{"compound": "HfZrO4", "space_group": "P21", "system": "Au on Zr's site, an ordered alloy", "method": "DFT-r2SCAN", "remark": "the spin is unsure", "Au local moment for q = -2 (PAW sphere) [μ_B]": 0.53}